Simulation summary

r2SCAN run on niobium rhenium oxide (NbReO4) [I4_1md, #109] finished: calculated minimum direct band gap = 0.30 eV
LDA run on K2Ba2W3O12 [P1] finished: calculated minimum direct band gap = 4.26 eV
r2SCAN run on LaTiTaO6 [P312] finished: calculated minimum direct band gap = 4.05 eV
HSE06 run on rubidium tetraselenotungstate [Pnma, #62] finished: calculated minimum direct band gap = 2.00 eV, calculated E_gap with SO coupling = 1.98 eV
r²SCAN0 run on K2LiScF6 [P4/mmm] finished: calculated minimum direct band gap = 8.58 eV, ρ_calc = 3.01 g cm⁻³, energy relative to competing phases = 61 meV atom⁻¹
HSE06 run on ScMnSb2O6 [P1, #1] finished: calculated minimum direct band gap = 2.57 eV
r²SCANh run on ordered Ba0.25Sr0.75S [Pm-3m, #221] finished: calculated minimum direct band gap = 3.34 eV, ρ_calc = 3.76 g cm⁻³, energy relative to competing phases = 29 meV atom⁻¹
HSE06 run on TlBI4 [I-42m] finished: calculated minimum direct band gap = 3.47 eV